The reaction Hf-O + H2 → Hf-H + H-O of one molecule with one Hf-O bond in amorphous HfAl2O5 (at one 1.93 Å bond picked for a low transition state, with the attacked Hf bonded to 7 O, and the leaving O to 2 Hf at an angle of 150° to the bond) was studied in transition-state theory on r²SCAN+rVV10 (remark: not checked against measurements; a learned potential made the glass; rough, as the saddle's unstable mode wasn't resolved; the attacked bond doesn't fully break; no tunnelling or back reaction), where its log10 of the attempt frequency in s⁻¹ at 25 °C, including the zero-point energy factor equals 12.7, its log10 of the attempt frequency in s⁻¹ at 400 °C, including the zero-point energy factor equals 12.5 and its log10 of the attempt frequency in s⁻¹ at 900 °C, including the zero-point energy factor equals 12.3.
The reaction Si-C + H2S → Si-SH + H-C of one molecule with one Si-C bond in amorphous Si-O-C network in which 9% of the atoms are C and none are H (model stoichiometry Si42C10O64) (one representative site: d(Si–C) = 1.88 Å, attacked Si neighbors 2 O + 2 C, leaving C neighbors 4 Si, ∠Si–C–Si = 87°, 109°, 139° from this bond) was studied in transition-state theory on r²SCAN+rVV10 (remark: not checked against measurements; the glass is a bond-switching model; no tunnelling or back reaction), where its log10 of the attempt frequency in s⁻¹ at 900 °C, including the zero-point energy factor equals 11.2.
Within transition-state theory on r²SCAN+rVV10, the reaction Si-CH3 + HBr → Si-Br + CH4 of one molecule with one Si-CH3 bond in porous OSG (SiCOH) with CH3/Si = 2/3 (Si27C18O45H54 cell) (for one representative 1.84 Å Si–C bond, attacked Si coordinated by 3 O and 1 C, leaving C by 3 H and 1 Si, at 110°, 111° and 111° to the breaking bond) (remark: not checked against measurements; the glass is a bond-switching model; no tunnelling or back reaction) is found to have a log10 of the attempt frequency in s⁻¹ at 25 °C, including the zero-point energy factor of 11.8, a log₁₀ k (k in s⁻¹, from the reactant complex, 400 °C) of -1.8, a log10(r/s⁻¹) for the per-bond rate r at 400 °C and an equilibrium gas pressure of 1 bar of -6.3, a log10 of the attempt frequency in s⁻¹ at 400 °C, including the zero-point energy factor of 12.1, a log₁₀ k (k in s⁻¹, from the reactant complex, 900 °C) of 4.2 and a log10(r/s⁻¹) for the per-bond rate r at 900 °C and an equilibrium gas pressure of 1 bar of -1.2.
Within transition-state theory on r²SCAN+rVV10, the reaction Hf-N + H2 → Hf-H + H-N of one molecule with one Hf-N bond in amorphous Hf2Si2O5N2 (at one 2.05 Å bond picked for a low transition state, with the attacked Hf bonded to 4 O and 1 N, and the leaving N to 1 Si and 2 Hf at angles of 99° and 122° to the bond) (remark: not checked against measurements; a learned potential made the glass; the attacked bond doesn't fully break; no tunnelling or back reaction) is found to have a log10 of the attempt frequency in s⁻¹ at 25 °C, including the zero-point energy factor of 13.8, a log10 of the attempt frequency in s⁻¹ at 400 °C, including the zero-point energy factor of 13.3 and a log10 of the attempt frequency in s⁻¹ at 900 °C, including the zero-point energy factor of 13.1.